First-principles data

[r2SCAN+rVV10//rev-vdW-DF2] N2H4(a) → NH2NH(a) + H(a) on the Mo(110) surface with a preadsorbed oxygen density of 10.7 atoms/nm², in-plane cell area 1.12 nm² (remark: not checked against measurements; the layer rearranges into a lower form than its reference; the layer has a lower arrangement that the search missed): ΔE of reaction with adsorbates at infinite separation = -0.83 eV
[GGA-PBEsol] isolated Al_ad on H:Si(100)-(2×1) (one Si–H bond per dimer atom) (remark: the same calculation in r2SCAN+rVV10 missed its lab check on metal adatoms): adsorption energy referenced to the isolated gas-phase atom (negative if bound) = -1.775 eV
[r²SCAN] atom of phosphorus in place of silicon at the coincidence boundary between (0001)-oriented titanium and the Si-terminated (111) face of CoSi2, lowest-energy site, 1 solute per 0.86 nm², 7:12 coincidence of surface cells, 10.9° rotation, Ti strained -2.2% and -2.2% (remark: an idealized interface, with no sites tried inside the Ti; the partner has distorted; the host has moments that may be an artifact; the interface was relaxed in a higher electronic state): shortest P-Co distance from the solute = 2.19 Å, shortest P-Ti distance from the solute = 2.51 Å, shortest P-Si distance from the solute = 2.66 Å, Bader charge of the P solute = -1.00 e, Voronoi polyhedral volume of the P solute atom = 12.8 Å³
[ωB97M-V//ωB97X-D3(BJ)] gas-phase dissociation Zr(CH2Ph)Cl3⁺ (rearranged) → ZrCl3 + CH2Ph⁺ (remark: not checked against measurements): dissociation energy (T = 0 K) = 2.31 eV
[ωB97M-V//ωB97X-D3(BJ)] gas-phase dissociation Si(NH2)(OMe)⁻ → Si(NH2) + OCH3⁻ (remark: not checked against measurements; more diffuse functions might bind the anion more; the ion is at best metastable): dissociation energy (T = 0 K) = 2.55 eV
[transition-state theory on rev-vdW-DF2//r2SCAN+rVV10] OH-terminated amorphous SiO2 (4.1 OH nm⁻²), reaction O-H* + SiH(NMe2)3 → O-SiH(NMe2)2* + HNMe2 (SiH(NMe2)3 = tris(dimethylamino)silane), 1.45 nm² surface unit cell, gas-phase pressure of 10 Pa (remark: this method missed its lab check on sticking probabilities; one patch of a glass that a learned potential made; the slab has a lower form): Arrhenius activation energy for reaction from the adsorbed state (250 °C) = 0.71 eV, common logarithm of the forward reaction rate coefficient (per second, from the adsorbed state) at 250 °C = 5.5, decadic logarithm of the reverse reaction rate constant, k in s⁻¹, at 250 °C = 3.6, log10 of the probability of reaction per gas-surface collision at 250 °C = -3.8
[ωB97M-V/SMD//B3LYP-D4 with 12 explicit outer waters] complexation equilibrium [MoO2Cl(OH)(H2O)2] + H⁺ + Cl⁻ ⇌ [MoO2Cl2(H2O)2] + H2O in aqueous medium (remark: not checked against measurements, and ωB97M-V/SMD's mean absolute error on binding constants is 1.8 log units): logarithm of the equilibrium constant (log_10 K) at 25 °C = -6.1, ΔrG⦵(25 °C) = 34.8 kJ/mol
[ωB97M-V//ωB97X-D3(BJ)] gaseous Nb(NtBu)H, name: (tert-butylimido)hydridoniobium: cation relaxation energy (E_relaxed − E_neutral geometry) = -0.11 eV